DFT results

* Hf3Ti2Zn3 (Immm): r2SCAN mean Bader basin volume (Hf) 18.3 Å³, mean Bader basin volume (Ti) 14.3 Å³, mean Bader basin volume (Zn) 19.5 Å³
* ScCo2As2 (P4/nmm): r2SCAN calculated band gap 0.00 eV
* hexagonal Mg-Pt-In compound MgPtIn (P6̄2m): r2SCAN resistivity times mean free path along worst axis 17.1 ×10⁻¹⁶ Ω m²
* ScRuPdZn (Pmmm): r2SCAN shear modulus 68.5 GPa, Young's modulus 179 GPa, Poisson ratio 0.31, density 8.79 g/cm³, hydrostatic bulk modulus 158 GPa, universal anisotropy index 0.21
* tetragonal Pd₇SnSi₂ (palladium tin silicide) (I4/mmm): r2SCAN bulk modulus 172 GPa
* rhombohedral Mg₄Ag₃Ge (magnesium silver germanide) (R3̄m): r2SCAN calculated band gap 0.00 eV
* CaAcAsTe (R3m): r²SCAN+rVV10 shifted to the HSE06 gap calculated onset above band gap 0.55 eV, onset of direct absorption at 10 per μm 2.16 eV, direct absorption at 589 nm 7.2 per μm, efficiency of an ideal solar cell 0.5 μm thick by direct absorption 14.9 %
* tetragonal Zr₂CuAs₄ (zirconium copper arsenide) (P4̄m2): r2SCAN field gradient Vzz (Zr) 2.20 ×10²¹ V/m², field gradient's asymmetry (Zr) 0.71, quadrupole coupling size (Zr) 9.36 MHz, highest NQR line (Zr) 2.60 MHz, field gradient Vzz (Cu) 0.89 ×10²¹ V/m², field gradient's asymmetry (Cu) 0.00